Computed values

When tetragonal Be3Ni2 (I4/mmm, no. 139) is calculated with DFT-r2SCAN, the bulk modulus B is 181 GPa. We ran r²SCAN+rVV10 on trigonal BaClH3Sr (P3m1, no. 156) and found that its magnetic moment per atom is 0.00 μB/atom. When cubic GdP (gadolinium phosphide) (Fm-3m, no. 225) is calculated with DFT-r2SCAN, the modulus of elasticity in shear is 61 GPa and the Young's modulus E is 148 GPa. We ran r²SCAN+rVV10 on Zr2O3Te (P4/nmm) and found that its density ρ is 6.46 g/cm3, its formation energy with respect to competing phases is 35 meV/atom and its cohesive energy of the solid is 6.92 eV/atom. We ran DFT-PBE on Li3Sr3SbP2 (P-62m) and found that its theoretical minimum vertical gap between the valence and conduction bands is 1.09 eV. We ran DFT-r2SCAN on monoclinic Ag3NiO5Sb (C2/m, no. 12) and found that its density ρ is 7.19 g/cm3, its formation energy with respect to competing phases is 27 meV/atom, its cohesive energy of the solid is 3.87 eV/atom and its total density of states (TDOS) at E_F is 0.03 per eV per atom. We ran DFT-r2SCAN on ThZnSbN (P4/nmm) and found that its density ρ is 8.48 g/cm3, its formation energy with respect to competing phases is -68 meV/atom and its cohesive energy of the solid is 4.85 eV/atom. When triclinic AgF6N2Sb (P-1, no. 2) is calculated with DFT-r2SCAN, the magnetic moment per atom is 0.00 μB/atom. When monoclinic CaGeO3 (calcium metagermanate) (C2/c, no. 15) is calculated with DFT-r2SCAN, the magnetic moment per atom is 0.00 μB/atom. We ran DFT-r2SCAN on trigonal HfLuN (P3m1, no. 156) and found that its magnetic moment per atom is 0.08 μB/atom. When orthorhombic B2NiTa (Pnma, no. 62) is calculated with DFT-r2SCAN, the formation energy per atom is -0.67 eV/atom. When monoclinic Br6Cs2RbY (P21/c, no. 14) is calculated with DFT-HSE06, the theoretical minimum vertical gap between the valence and conduction bands is 5.82 eV. We ran DFT-HSE06 on rhombohedral AuCs3Se2 (R-3c, no. 167) and found that its average volume per atom is 45.3 Å3/atom. When cubic perovskite KO3Pa is calculated with DFT-r2SCAN, the average volume per atom is 16.5 Å3/atom. We ran DFT-r2SCAN on antiperovskite IrMn3N and found that its density ρ is 10.15 g/cm3, its cohesive energy of the solid is 4.83 eV/atom and its total density of states (TDOS) at E_F is 0.314 per eV per atom. When scheelite-type NaIO4 (I41/a) is calculated with G0W0@r²SCAN, before the exciton, the theoretical G₀W₀ quasiparticle gap (excitonic effects neglected) is 5.03 eV.